Simulation summary

At the OFR2 level, a Hg-on-B substitution (Hg_B) in B1 Mg3 N3 [P4/mmm, No. 123] (1-in-8 replacement) (remark: doubtful: it includes the strain energy of another functional's geometry) shows a substitution energy of 4.47 eV. According to MACE-MPA-0 (machine-learned potential), a La-on-K substitution (La_K) in K1 Nb1 O3 [Pm, No. 6] (1-in-6 replacement) has a substitution energy of -3.12 eV. According to PBEsol, a Ge-on-B substitution (Ge_B) (site 2 of 2) in B3 Ca4 Lu1 O10 [Cm, No. 8] (1-in-6 replacement) has a substitution energy of 4.82 eV. At the r2SCAN level, an In-on-Cu substitution (In_Cu) in Cu3 Sn1 [P6_3/mmc, No. 194] (1-in-18 replacement) shows a substitution energy of 0.96 eV.